DFT results

[Ru(C2H4NO2)2(OH)(H2O)] in water, octahedral, doublet, ligand bound by 2 amine N and 2 carboxyl O; ligand, in any protonation state: glycinate by B3LYP-D4/C-PCM with 12 explicit outer waters → mean bond length from Ru to the ligand's carboxyl O 2.042 Å, mean bond length from Ru to the ligand's amine N 2.118 Å, mean bond length from Ru to hydroxide 1.983 Å, mean bond length from Ru to water 2.077 Å, number of hydrogen bonds donated to the outer waters 6, number of hydrogen bonds accepted from the outer waters 4
wurtzite AlN (space group P63mc), Ga on Al's site next to O on N's site, charge 0, spin 1/2, about Cs symmetry by PBEsol on HSE06 geometries (remark: this charge is never the stable one) → net spin on all the Al atoms 0.18 electrons, net spin on all the Ga atoms 0.34 electrons, net spin on all the N atoms 0.33 electrons, net spin on all the O atoms 0.15 electrons
α-cristobalite SiO2(101) surface with 4.9 single silanol groups/nm², reaction O-H* + SiH3(NEt2) → O-SiH3* + HNEt2 (first ligand exchange), 1.63 nm² cell by rev-vdW-DF2//r2SCAN+rVV10 (remark: not checked against measurements) → adsorption energy before reaction (negative if bound) -0.81 eV, reaction energy (from the separated reactants to the separated products) -0.57 eV, reaction energy (from the separated reactants to the separated products, at the best site found) -0.66 eV, reaction energy (from the separated reactants to the adsorbed products, before desorption) -1.28 eV, desorption energy of the gaseous product 0.70 eV
germanium-silicon bond oxidation by an aqueous etchant of H2O2 plus HF in the GeH2(OH)-SiH3 cluster used to model SiGe, 3 further explicit waters, etchant at 1 mol/L, its parts already together, multistep oxidation by LC-ωPBE-D3(BJ)/SMD//B3LYP-D4 (remark: this method missed its lab check) → Gibbs energy of the reactant complex relative to the separated reactants (25 °C) 16.4 kJ/mol, Gibbs energy of the intermediate relative to the separated reactants (with the bond whole, 25 °C) 37.6 kJ/mol, Gibbs energy of the second transition state relative to the separated reactants (Ge-O forms, Si-O forms, Ge-Si breaks, O-O breaks and 2 H transfers, 25 °C) 119.1 kJ/mol, Gibbs energy of the product complex relative to the separated reactants (25 °C) -434.3 kJ/mol
HfO2 (space group Pca21), (F(O) + Zr(Hf)) complex, charge 0, spin 1/2, on the O site with 3 Hf at a mean 2.10 Å, about C1 symmetry, nucleus: Hf with 7 O at 2.05 to 2.20 Å, 3.35 Å from the atom with the most spin by HSE06 (remark: the electron may be partly the host's own) → net spin on the atom (in its Voronoi cell) 0.034 electrons, net d spin on the atom (in its PAW sphere) 0.028 electrons
quartz-type GeO2, Y(Ge) defect, charge +2, spin 3/2, about C1 symmetry by DD-PBE0 on HSE06 geometries (remark: a lower, rearranged state exists; a state with opposed spins is lower; the ground state is unsure) → net spin on all the Ge atoms -0.03 electrons, net spin on all the O atoms 3.04 electrons, net spin on all the Y atoms -0.01 electrons
AlSb (space group F-43m), brittle cleavage parallel to the (100) crystallographic plane, with a stepped cut in a cell of 6.18 × 6.18 Å by PBEsol on rescaled r2SCAN geometries (remark: not checked against measurements; the clean faces are a reconstruction, which may need heat to form; may depend on the slab's thickness) → relaxed work of separation (both faces together, for the lowest structure found in r2SCAN) 1.605 J/m²
amorphous Ga-Zn mixed oxide with a molar Ga-to-Zn ratio of 2:1, O atom (bonded to 1 Ga and 3 Zn; 3.98 Å from the defect) at interstitial H (charge +1; as a hydroxyl; nearest metals Zn at 2.4 Å, Ga at 2.4 Å, Ga at 2.6 Å, Zn at 2.6 Å and Ga at 2.8 Å) by r2SCAN (remark: such values missed their lab check; a learned potential made the glass; includes a lasting rearrangement of the glass) → quadrupole coupling C_Q of ¹⁷O -1.40 MHz, field-gradient asymmetry η 0.66